Calculated properties

Q: What does r2SCAN give for a neutral Mn-on-Sr antisite in CaMnO₄Sr (space group I4mm, tetragonal) (28-site supercell)?
A: The net spin moment of the cell is 5 μB and the largest spin moment on one atom is 4.247 μB.